With PBEsol0, we obtain for PbZnSe₂ (I-42d, no. 122) a theoretical Eg of 2.09 eV. Calculations on ZrAlNi₆ (P4/mmm, no. 123) with HISS yield a theoretical Eg of 0.00 eV.